{"formula": "HgH2", "sg": "No. 36", "xc": "r²SCAN+D4", "magnitude of the lattice energy [kJ/mol]": 38.6}